DFT results

## Ti3TaC2As2 (P3m1), N substituting for C (next to 6 Ti), 1 in 8
PBEsol results
ΔE_sub: -1.92 eV

## BaO8V3 (P21/m), S on the O site (S_O) (site 3 of 6), 1 of 32 replaced
LDA results
remark: doubtful: it includes the strain energy of another functional's geometry
ΔE_sub: 4.28 eV

## BLa2PdPt6 (R-3m), Ba on the La site (BaLa), 1 of 8 replaced
HSE06 results
DOS within ~0.4 eV of EF: 0.414 states/eV per atom

## RhCo2Al4 (R-3m), neutral Rh vacancy, 28-atom cell
optB88-vdW results
DOS within ~0.4 eV of EF: 0.611 states/eV per atom

## O8Sr2Zr3 (C2/m)
PBEsol results
directionally averaged hole effective mass (harmonic mean): 2.186 m_e
arithmetic mean of the Voigt and Reuss shear moduli: 48.31 GPa
polycrystalline Young's modulus (Hill): 127.0 GPa
ν (Hill average): 0.315
longitudinal acoustic velocity (polycrystalline average): 6.057 km/s

## Co2Ni4Pt3 (C2/m), Ag on the Pt site (AgPt) (next to 3 Co, 7 Ni and 2 Pt), 1 of 12 replaced
rMS-RPBEl results
remark: doubtful: it includes the strain energy of another functional's geometry
ΔE_sub: 1.15 eV

## AlIn5P3Sb3 (Cm), neutral P monovacancy (VP) (site 2 of 3), vs. pure elements, 36 atoms/cell
optPBE-vdW results
remark: doubtful: it includes the strain energy of another functional's geometry
ΔEf: 1.47 eV

## RuV8 (I4/mmm)
r²SCAN+SOC results
ΔEf: -0.18 eV/atom

## Al2MgS3Se (Cm)
SCAN results
me*: 0.38 m_e

## SnSi5C6 (P-4m2), neutral C vacancy (site 2 of 3), 48-atom cell, from the pure elements
r2SCAN results
ΔEf: 4.70 eV

## As4Ga4InN (R3m), neutral N monovacancy (VN), supercell of 40 atoms
PBEsol results
remark: doubtful
total spin moment ms of the cell: 0.222 μB
largest local spin magnetic moment μ_spin: 0.007 μB

## CuRh3Zn2 (Cmmm), (010)-oriented surface, 18.9 Å slab
WC results
DOS within ~0.2 eV of EF: 1.258 states/eV per atom

## Pd3V2 (I4/mmm)
MEAM (force field) results
average volume per atom: 14.4 Å³ per atom

## Cd2Hg2PbSe5 (P1)
GW (G0W0@r²SCAN) results
calculated max. energy gap near EF: 1.502 eV
calculated HOMO-LUMO gap: 1.502 eV

## AgCuIn8Ni2 (P422)
r²SCAN+rVV10 results
ΔEf: -0.09 eV/atom

## S4SnZr (Pmc21), sheet, thickness of 2 layers
rVV10 results
cleavage energy Ecl: 0.36 J/m2